First-principles data

compound & system & functional & remark & result \\
\hline
GaAs (F-43m) with Zn on 6.25% of the Ga sites (1.4×10²¹ cm⁻³) & periodic array of neutral dopants, at the undoped r2SCAN lattice, no spin-orbit coupling & LAK on r2SCAN geometries & not checked against measurements & rms hole–defect scattering matrix element of the dopant multiplied by supercell volume Ω, for q = 0.78 Å⁻¹ at 0.29 eV from the valence band maximum 65 eV Å³ \\
GaAs (F-43m) with Mg on 3.12% of the Ga sites (6.9×10²⁰ cm⁻³) & periodic array of neutral dopants, at the undoped r2SCAN lattice, no spin-orbit coupling & HSE06 on r2SCAN geometries & not checked against measurements & rms hole–defect scattering matrix element of the dopant multiplied by supercell volume Ω, for q = 0.55 Å⁻¹ at 0.27 eV from the valence band maximum 40 eV Å³ \\
Ta-doped 2H-WSe2 (P63/mmc, 12.5% of W sites substituted, 2.0×10²¹ cm⁻³) & bulk layered compound, periodic impurities in the neutral charge state, lattice vectors from r2SCAN+rVV10 before doping, SOC off & r2SCAN on r2SCAN+rVV10 geometries & not checked against measurements & rms hole–defect scattering matrix element of the dopant multiplied by supercell volume Ω, for q = 1.10 Å⁻¹ at 0.59 eV from the valence band maximum 36 eV Å³ \\
substitutional Si_(1−x)In_x (Fd-3m, x = 3.12%, [In] = 1.5×10²¹ cm⁻³) & neutral dopants in a periodic supercell, undoped r2SCAN lattice parameters, without SOC & TASK on r2SCAN geometries & not checked against measurements & rms hole–defect scattering matrix element of the dopant multiplied by supercell volume Ω, for q = 0.82 Å⁻¹ at 0.32 eV from the valence band maximum 160 eV Å³ \\
B-doped diamond (Fd-3m) with [B] = 2.8×10²¹ cm⁻³ (1.56 at.% on C sites) & neutral dopants in a periodic supercell, undoped r2SCAN lattice parameters, without SOC & LAK on r2SCAN geometries & not checked against measurements & rms hole–defect scattering matrix element of the dopant multiplied by supercell volume Ω, for q = 0.88 Å⁻¹ at 0.72 eV from the valence band maximum 3 eV Å³ \\
InP:Be (F-43m, N_Be = 7.3×10²⁰ cm⁻³, 3.7% of In sites) & periodic doping, neutral charge state, lattice vectors held at pristine r2SCAN+rVV10 values, SOC off & r2SCAN & not checked against measurements & rms hole–defect scattering matrix element of the dopant multiplied by supercell volume Ω, for q = 0.62 Å⁻¹ at 0.28 eV from the valence band maximum 4 eV Å³ \\
substitutional Si_(1−x)Ga_x (Fd-3m, x = 3.12%, [Ga] = 1.5×10²¹ cm⁻³) & neutral dopants in a periodic supercell, undoped r2SCAN lattice parameters, without SOC & LAK on r2SCAN geometries & not checked against measurements & rms hole–defect scattering matrix element of the dopant multiplied by supercell volume Ω, for q = 0.82 Å⁻¹ at 0.32 eV from the valence band maximum 100 eV Å³ \\
SiGe:B (F-43m, N_B = 7.3×10²⁰ cm⁻³, 3.12% of Ge sites) & non-SOC calculation, ordered alloy host at its undoped r2SCAN lattice constants, periodic neutral impurity array & HSE06 on r2SCAN geometries & not checked against measurements & rms hole–defect scattering matrix element of the dopant multiplied by supercell volume Ω, for q = 0.57 Å⁻¹ at 0.34 eV from the valence band maximum 44 eV Å³ \\
SiGe (F-43m) with In on 3.12% of the Ge sites (7.3×10²⁰ cm⁻³) & ordered alloy, periodic array of neutral dopants, at the undoped r2SCAN lattice, no spin-orbit coupling & LAK on r2SCAN geometries & not checked against measurements & rms hole–defect scattering matrix element of the dopant multiplied by supercell volume Ω, for q = 0.57 Å⁻¹ at 0.34 eV from the valence band maximum 120 eV Å³ \\
InP (F-43m) with C on 3.7% of the P sites (7.3×10²⁰ cm⁻³) & periodic array of neutral dopants, at the undoped r2SCAN+rVV10 lattice, no spin-orbit coupling & TASK on r2SCAN geometries & not checked against measurements & rms hole–defect scattering matrix element of the dopant multiplied by supercell volume Ω, for q = 0.62 Å⁻¹ at 0.28 eV from the valence band maximum 7 eV Å³ \\
GaN (space group P63mc) with 2.08% Be occupancy of the Ga sites (9.2×10²⁰ Be atoms per cm³) & neutral dopants in a periodic supercell, undoped r2SCAN lattice parameters, without SOC & HSE06 on r2SCAN geometries & not checked against measurements & rms hole–defect scattering matrix element of the dopant multiplied by supercell volume Ω, for q = 0.61 Å⁻¹ at 0.17 eV from the valence band maximum 30 eV Å³ \\
Ge (Fd-3m) with Al on 0.463% of the Ge sites (2.0×10²⁰ cm⁻³) & periodic array of neutral dopants, at the undoped r2SCAN lattice, no spin-orbit coupling, conduction band edge taken at L & r2SCAN & not checked against measurements & rms hole–defect scattering matrix element of the dopant multiplied by supercell volume Ω, for q = 0.37 Å⁻¹ at 0.16 eV from the valence band maximum 61 eV Å³ \\
heavily boron-doped SiGe (F-43m, 1.5×10²¹ dopant atoms/cm³ on 6.25% of the germanium sites) & non-SOC calculation, ordered alloy host at its undoped r2SCAN lattice constants, periodic neutral impurity array & r2SCAN & not checked against measurements & rms hole–defect scattering matrix element of the dopant multiplied by supercell volume Ω, for q = 0.80 Å⁻¹ at 0.36 eV from the valence band maximum 27 eV Å³ \\
2H-MoSe2 (P63/mmc) with Nb on 2% of the Mo sites (3.2×10²⁰ cm⁻³) & bulk layered crystal, periodic array of neutral dopants, at the undoped r2SCAN+rVV10 lattice, no spin-orbit coupling & r2SCAN on r2SCAN+rVV10 geometries & not checked against measurements & rms hole–defect scattering matrix element of the dopant multiplied by supercell volume Ω, for q = 0.44 Å⁻¹ at 0.25 eV from the valence band maximum 110 eV Å³ \\
SiGe:Al (F-43m, N_Al = 2.2×10²⁰ cm⁻³, 0.926% of Ge sites) & non-SOC calculation, ordered alloy host at its undoped r2SCAN lattice constants, periodic neutral impurity array & r2SCAN & not checked against measurements & rms hole–defect scattering matrix element of the dopant multiplied by supercell volume Ω, for q = 0.38 Å⁻¹ at 0.14 eV from the valence band maximum 84 eV Å³ \\
heavily beryllium-doped InAs (F-43m, 1.1×10²¹ dopant atoms/cm³ on 6.25% of the indium sites) & periodic doping, neutral charge state, lattice vectors held at pristine r2SCAN+rVV10 values, SOC off & TASK on r2SCAN geometries & not checked against measurements & rms hole–defect scattering matrix element of the dopant multiplied by supercell volume Ω, for q = 0.73 Å⁻¹ at 0.26 eV from the valence band maximum 6 eV Å³ \\
crystalline germanium (Fd-3m) with 3.4×10²⁰ cm⁻³ of aluminum impurities occupying 0.781% of the lattice sites & periodic dopants in charge state q = 0, undoped lattice parameters from r2SCAN, w/o SOC, CB edge taken as Ec(L) & TASK on r2SCAN geometries & not checked against measurements & rms hole–defect scattering matrix element of the dopant multiplied by supercell volume Ω, for q = 0.48 Å⁻¹ at 0.28 eV from the valence band maximum 42 eV Å³ \\
SiGe:In (F-43m, N_In = 2.2×10²⁰ cm⁻³, 0.926% of Ge sites) & non-SOC calculation, ordered alloy host at its undoped r2SCAN lattice constants, periodic neutral impurity array & r2SCAN & not checked against measurements & rms hole–defect scattering matrix element of the dopant multiplied by supercell volume Ω, for q = 0.38 Å⁻¹ at 0.14 eV from the valence band maximum 150 eV Å³ \\
heavily indium-doped SiGe (F-43m, 1.5×10²¹ dopant atoms/cm³ on 6.25% of the silicon sites) & non-SOC calculation, ordered alloy host at its undoped r2SCAN lattice constants, periodic neutral impurity array & TASK on r2SCAN geometries & not checked against measurements & rms hole–defect scattering matrix element of the dopant multiplied by supercell volume Ω, for q = 0.80 Å⁻¹ at 0.36 eV from the valence band maximum 150 eV Å³ \\
SiGe:Al (F-43m, N_Al = 3.7×10²⁰ cm⁻³, 1.56% of Si sites) & non-SOC calculation, ordered alloy host at its undoped r2SCAN lattice constants, periodic neutral impurity array & TASK on r2SCAN geometries & not checked against measurements & rms hole–defect scattering matrix element of the dopant multiplied by supercell volume Ω, for q = 0.49 Å⁻¹ at 0.26 eV from the valence band maximum 47 eV Å³ \\
Si3Ge (P-4m2) doped with boron to 3.8×10²⁰ cm⁻³ (3.12% of the germanium sites) & non-SOC calculation, ordered alloy host at its undoped r2SCAN lattice constants, periodic neutral impurity array & LAK on r2SCAN geometries & not checked against measurements & rms hole–defect scattering matrix element of the dopant multiplied by supercell volume Ω, for q = 0.49 Å⁻¹ at 0.25 eV from the valence band maximum 16 eV Å³ \\
InAs (F-43m) with Zn on 1.56% of the In sites (2.8×10²⁰ cm⁻³) & periodic array of neutral dopants, at the undoped r2SCAN+rVV10 lattice, no spin-orbit coupling & r2SCAN & not checked against measurements & rms hole–defect scattering matrix element of the dopant multiplied by supercell volume Ω, for q = 0.45 Å⁻¹ at 0.17 eV from the valence band maximum 36 eV Å³ \\
crystalline germanium (Fd-3m) with 2.0×10²⁰ cm⁻³ of gallium impurities occupying 0.463% of the lattice sites & periodic dopants in charge state q = 0, undoped lattice parameters from r2SCAN, w/o SOC, CB edge taken as Ec(L) & LAK on r2SCAN geometries & not checked against measurements & rms hole–defect scattering matrix element of the dopant multiplied by supercell volume Ω, for q = 0.37 Å⁻¹ at 0.16 eV from the valence band maximum 75 eV Å³ \\
2H-WS2 (P63/mmc) with Nb on 3.12% of the W sites (5.7×10²⁰ cm⁻³) & bulk layered crystal, periodic array of neutral dopants, at the undoped r2SCAN+rVV10 lattice, no spin-orbit coupling & LAK on r2SCAN+rVV10 geometries & not checked against measurements & rms hole–defect scattering matrix element of the dopant multiplied by supercell volume Ω, for q = 0.57 Å⁻¹ at 0.52 eV from the valence band maximum 87 eV Å³ \\